## HF/a-HfO₂ (coverage 5.0 nm⁻², clean starting surface), 1.20 nm² cell
r²SCAN+rVV10 results
remark: a rebuilt layer, which a real surface needn't reach; from a provisional projection; one patch of a glass that a learned potential made
⟨ICOHP⟩ of H–O bonds, added H bound to 1 O: -9.15 eV
average H–O ICOBI of added H atoms coordinated to 1 O: 0.76

## wurtzite-phase ZnO(0001), hydroxylated at 5.6 bridging OH per nm², with a subsequently adsorbed load of 3.7 HF per nm², 1.08 nm² cell
r²SCAN+rVV10 results
remark: a rebuilt layer, which a real surface needn't reach; from a provisional projection; the polar slab has an unscreened field
⟨ICOHP⟩ of H–O bonds, added H bound to 1 O: -8.94 eV
average H–O ICOBI of added H atoms coordinated to 1 O: 0.71